DFT results

Formula & Space group & Case & observed & Theory & Remark & Result \\
\hline
HfVO$_4$ (hafnium vanadium oxide) & R$\bar{3}$m & - & - & PBEsol & doubtful & density ρ 8.338 g/cc \\
ReTiPb$_{2}$O$_{6}$ & Fm$\bar{3}$m & - & - & PBEsol & - & density ρ 10.13 g/cc; mean nearest-neighbor separation 2.126 angstrom; lattice parameter a 7.874 angstrom; mean distance between the lead site and the 12 closest atoms 2.784 angstrom \\
Nb$_4$CN$_3$ & P$\bar{6}$m2 & - & - & PBEsol & - & density ρ 8.203 g/cc; mean nearest-neighbor separation 2.216 angstrom \\
RuHfCa$_{2}$O$_{6}$ & C2/m & - & - & PBE & - & density ρ 6.104 g/cc; mean nearest-neighbor separation 2.081 angstrom; lattice parameter a 9.598 angstrom; lattice constant b 5.629 angstrom; lattice parameter c 5.606 angstrom; lattice angle β of the conventional cell 125.0 deg \\
Ga3AlN4 & P3m1 & - & - & PBE & - & density ρ 5.282 g/cc; mean nearest-neighbor separation 1.942 angstrom; lattice parameter a 3.195 angstrom; lattice parameter c 10.39 angstrom; mean distance between the gallium site and the 4 closest atoms 1.964 angstrom \\
BaSrTi2O6 & Fm-3m & -3% uniaxial strain along [001] & - & PBE & - & density ρ 5.528 g/cc; mean nearest-neighbor separation 2.136 angstrom; shortest bond length from O to its first coordination sphere 1.935 angstrom; maximum first-shell O–neighbour separation r$_{max}$ 2.011 angstrom; average lateral strain 0.808 % \\
BaSrHfNbO$_6$ & Pmmm & - & - & PBE & - & density ρ 6.989 g/cc; mean nearest-neighbor separation 2.221 angstrom; lattice parameter a 4.126 angstrom; lattice constant b 5.833 angstrom; lattice parameter c 5.848 angstrom; mean distance between the niobium site and the 5 closest atoms 2.046 angstrom \\
PdSi (palladium silicide) & Pm$\bar{3}$m & - & PdSi (Pnma): density 7.69 g/cm³ & PBE & - & density ρ 7.737 g/cc; mean nearest-neighbor separation 2.657 angstrom; lattice parameter a 3.068 angstrom; shortest interatomic distance involving Pd 2.657 angstrom \\
TiMoSe$_4$ (titanium molybdenum selenide) & P$\bar{6}$m2 & - & - & rev-vdW-DF2 & - & density ρ 6.012 g/cc; mean nearest-neighbor separation 2.553 angstrom; lattice parameter a 3.383 angstrom; lattice parameter c 12.81 angstrom; mean distance between the titanium site and the 6 closest atoms 2.551 angstrom \\
Pd4GeSi & C2/m & - & - & PBEsol & - & density ρ 9.337 g/cc; mean nearest-neighbor separation 2.446 angstrom; lattice parameter a 6.922 angstrom; lattice constant b 4.088 angstrom; lattice parameter c 6.949 angstrom; lattice angle β of the conventional cell 107.8 deg \\
In2S2Te & I41md & - & - & r²SCAN & - & density ρ 4.348 g/cc; mean nearest-neighbor separation 2.532 angstrom; lattice parameter a 7.622 angstrom; lattice parameter c 11.08 angstrom; mean distance between the indium site and the 4 closest atoms 2.576 angstrom \\
Pr$_3$CdC (praseodymium cadmium carbide) & Pm$\bar{3}$m & - & - & PBE & - & density ρ 7.059 g/cc; mean nearest-neighbor separation 2.734 angstrom; lattice parameter a 5.049 angstrom; mean distance between the cadmium site and the 12 closest atoms 3.570 angstrom \\
Sr$_3$PbTi$_2$O$_9$ (strontium lead titanium oxide) & P$\bar{3}$m1 & - & - & LDA & - & density ρ 6.316 g/cc; mean nearest-neighbor separation 2.094 angstrom; lattice parameter a 5.585 angstrom; lattice parameter c 6.909 angstrom; mean distance between the lead site and the 6 closest atoms 2.089 angstrom \\
ZrHfSiO$_6$ & P222$_1$ & 100% unlike-species pairs, P2221 ordering & - & PBEsol & - & density ρ 3.513 g/cc; mean nearest-neighbor separation 1.767 angstrom; lattice parameter a 5.984 angstrom; lattice constant b 6.386 angstrom; lattice parameter c 9.743 angstrom \\
CuGaOTe & R3m & at p = 2 GPa & - & LDA & - & density ρ 7.669 g/cc; mean nearest-neighbor separation 2.287 angstrom; mean distance between the copper site and the 12 closest atoms 2.819 angstrom \\
GaIn$_2$As$_3$ (gallium indium arsenide) & Cmcm & at p = 6 GPa & - & PBE & - & density ρ 7.008 g/cc; mean nearest-neighbor separation 2.672 angstrom; mean distance between the indium site and the 5 closest atoms 2.761 angstrom \\
Sn$_2$CGe & P3m1 & - & - & rev-vdW-DF2 & - & density ρ 6.175 g/cc; mean nearest-neighbor separation 2.460 angstrom; lattice parameter a 3.478 angstrom; lattice parameter c 24.80 angstrom; average Sn-site bond length (first coordination sphere) 2.720 angstrom \\
CoIrSi$_2$ (cobalt iridium silicide) & P2$_1$ & - & - & PBEsol & - & density ρ 10.63 g/cc; mean nearest-neighbor separation 2.356 angstrom; lattice parameter a 4.562 angstrom; lattice constant b 4.594 angstrom; lattice parameter c 4.579 angstrom; lattice angle β of the conventional cell 90.06 deg \\
LaAs (lanthanum arsenide) & F$\bar{4}$3m & - & - & PBE & - & density ρ 4.502 g/cc; mean nearest-neighbor separation 2.948 angstrom; lattice parameter a 6.808 angstrom; shortest interatomic distance involving La 2.948 angstrom \\
Ga$_6$P$_5$As & C222 & - & - & PBEsol & - & density ρ 4.380 g/cc; mean nearest-neighbor separation 2.361 angstrom; lattice parameter a 5.472 angstrom; lattice constant b 16.41 angstrom; lattice parameter c 5.473 angstrom; mean distance between the gallium site and the 4 closest atoms 2.369 angstrom \\
intermetallic NiAuAg$_2$In$_2$ & P3m1 & - & - & PBEsol & - & density ρ 11.40 g/cc; mean nearest-neighbor separation 2.706 angstrom; lattice parameter a 4.555 angstrom; lattice parameter c 5.683 angstrom; mean distance between the silver site and the 14 closest atoms 3.001 angstrom \\
TaNb3Bi4 & Pmm2 & - & - & PBEsol & - & density ρ 11.98 g/cc; mean nearest-neighbor separation 2.855 angstrom; lattice parameter a 3.801 angstrom; lattice constant b 3.819 angstrom; lattice parameter c 12.37 angstrom; mean distance between the bismuth site and the 6 closest atoms 2.860 angstrom \\
MgZn$_2$O$_3$ (magnesium zinc oxide) & Cm & 50% unlike-species pairs, Cm ordering & - & PBEsol & - & density ρ 4.740 g/cc; mean nearest-neighbor separation 1.969 angstrom; lattice parameter a 11.77 angstrom; lattice constant b 3.260 angstrom; lattice parameter c 7.653 angstrom; lattice angle β of the conventional cell 104.4 deg \\
cubic BaSnO3 & Pm-3m & - & density 7.24 g/cm³, a = 4.117 Å (cubic) & r²SCAN & - & density ρ 7.139 g/cc; mean nearest-neighbor separation 2.239 angstrom; lattice parameter a 4.135 angstrom; mean distance between the barium site and the 12 closest atoms 2.924 angstrom \\